RS-DDH gives cristobalite-type BAsO4 [I-4] a theoretical smallest direct gap of 8.651 eV.